Simulation summary

InGaAlSb3 (I4mm)
functional: GGA-PBEsol
V/N: 26.6 A^3/atom